Q: What does transition-state theory on rev-vdW-DF2//r2SCAN+rVV10 give for the reaction O-H* + HfCl4 → O-HfCl3* + HCl at a full inhibitor layer of butanethiol (bound by BuSH + OH* → C4H9S* + H2O; 5.5 per nm²), less one molecule per cell, on hydroxyl-covered wurtzite ZnO(0001) (bridging OH coverage 5.6 nm⁻²) (at a gas pressure of 10 Pa, in a 1.44 nm² simulation cell) (remark: not checked against measurements; from a constrained structure, not a true saddle; other bonds change too; the polar slab has an unscreened field; the top may be a constrained point on the way into the layer; with estimated vibrations)?
A: The log10 of the site-normalised net rate (s⁻¹) at 150 °C, parallel reactions not considered is -3.5, the log10 of the site-normalised net rate (s⁻¹) at 250 °C, parallel reactions not considered is -3.0 and the log10 of the site-normalised net rate (s⁻¹) at 350 °C, parallel reactions not considered is -2.7.

Task: estimate the HSE06-D3(BJ)//r2SCAN+rVV10 result for the reaction RuCp2 → Ru(C5H5)* + C5H5* (RuCp2 = bis(cyclopentadienyl)ruthenium) on a-MoO3 surface (4.1 OH nm⁻²) representing the native oxide of molybdenum (1.46 nm² surface unit cell) (remark: r2SCAN+rVV10 missed its lab check on barriers; a higher saddle may lie on the way; a lower path may exist; a structure isn't fully relaxed; an electron probably moves on adsorption; its electronic state is in doubt; one patch of a glass that a learned potential made; the adsorbed molecule is an ion; the path was followed in a higher electronic state; the saddle covers only part of the step).
Answer: activation barrier from the adsorbed state 3.57 eV

Task: estimate the r2SCAN+rVV10 result for the reaction [C6H6N]* + Ru(tmm)(CO)3 → [C6H6N]Ru(tmm)(CO)2* + CO (Ru(tmm)(CO)3 = tricarbonyl(trimethylenemethane)ruthenium) at a full inhibitor layer of aniline (bound by aniline → C6H6N* + H*; 1.7 per nm²) on bare amorphous HfO2 (1.19 nm² cell) (remark: an unconfirmed saddle; one patch of a glass that a learned potential made).
Answer: q_Bader of the reacting N atom at the transition state -1.31 e, q_Bader of the reacting Ru atom at the transition state 0.85 e and q_Bader of the reacting C atom at the transition state 1.11 e

Task: estimate the transition-state theory on rev-vdW-DF2//r2SCAN+rVV10 result for the reaction [C4H9S]* + HfCl4 → Cl* + [C4H9S]HfCl3 at a full inhibitor layer of butanethiol (bound by BuSH → C4H9S* + ½ H2; 5.0 per nm²) on Mo(110) with a (2×1) overlayer of 0.5 ML O in threefold hollow sites (at a gas pressure of 10 Pa, in a 1.82 nm² simulation cell) (remark: not checked against measurements; from a constrained structure, not a true saddle; the products lie above the transition state; the top may be a constrained point on the way into the layer; with estimated vibrations).
Answer: Arrhenius Ea of the reaction from the adsorbed state at 250 °C 1.48 eV, common logarithm of the forward reaction rate coefficient (per second, from the adsorbed state) at 250 °C -1.6 and log10 of the reaction probability at 250 °C -15.1

Q: What does HSE06-D3(BJ)//r2SCAN+rVV10 give for MoCl5 adsorbed on a full inhibitor layer of (dimethylamino)trimethylsilane (bound by SiMe3(NMe2) + H* → SiC3H9* + C2H7N; 2.5 per nm²), less one molecule per cell, on hydroxylated SiO2(101) in the α-cristobalite phase with 4.9 single (Q³) silanol sites per nm² (1.63 nm² surface unit cell) (remark: not checked against measurements)?
A: The molecular ΔE_ads (negative for binding) is -0.92 eV.

Task: estimate the transition-state theory on optB88-vdW//r2SCAN+rVV10 result for the reaction HfCl4 → HfCl3* + Cl* at a full inhibitor layer of butanethiol (bound by BuSH → C4H9S* + ½ H2; 6.1 per nm²) on clean W(110) surface (at a gas pressure of 10 Pa, in a 1.48 nm² simulation cell) (remark: not checked against measurements; from a constrained structure, not a true saddle; the final products' energy is unknown; the top may be a constrained point on the way into the layer; with estimated vibrations).
Answer: log10 of the site-normalised net rate (s⁻¹) at 150 °C, parallel reactions not considered -44.9, log10 of the site-normalised net rate (s⁻¹) at 250 °C, parallel reactions not considered -36.5 and log10 of the site-normalised net rate (s⁻¹) at 350 °C, parallel reactions not considered -30.8

Task: estimate the transition-state theory on optB88-vdW//r2SCAN+rVV10 result for GaCl3 adsorbed on a full inhibitor layer of aniline (bound by aniline → C6H6N* + ½ H2; 4.5 per nm²), less one molecule per cell, on TiN(100) (clean surface) (1.78 nm² surface unit cell) (remark: not checked against measurements; with estimated vibrations).
Answer: Arrhenius activation energy for molecular desorption (250 °C) 1.69 eV, log10 k_des (k_des in s⁻¹) for desorption of the intact molecule at 150 °C -2.7, log10 k_des (k_des in s⁻¹) for desorption of the intact molecule at 250 °C 1.2 and log10 k_des (k_des in s⁻¹) for desorption of the intact molecule at 350 °C 3.8

Q: What does rev-vdW-DF2//r2SCAN+rVV10 give for the reaction C7H5O2* → C7H5O* + O* at a full inhibitor layer of benzoic acid (bound by PhCOOH → C7H5O2* + ½ H2; 5.4 per nm²) on clean Cu(111) surface (1.48 nm² surface unit cell) (remark: r2SCAN+rVV10 missed its lab check on layers' densities and losses; other bonds change too; the products may lie far above their lowest places)?
A: The ΔE_rxn (adsorbed products) is 2.09 eV.